DFT results

We ran DFT (r2SCAN) on LaPtAg (Pnma, no. 62) and found that its ΔHf is -0.9 eV/atom.